compound	case	method	net spin on the atom (in its Voronoi cell) [electrons]
Si (silicon)	point defect Ta(Si), charge -1, spin 1, about Td symmetry, nucleus: Si with 4 Si at 2.34 to 2.36 Å, 3.89 Å from the atom with the most spin, mean of 12 alike	r2SCAN on HSE06 geometries	0.020